Calculated properties

DFT (LDA) run on KAuSe (potassium gold selenide) (Cmcm) (remark: doubtful: it relaxed to a cell whose proportions differ from the given one's by over 8%) finished: electron effective mass m* = 0.33 m_e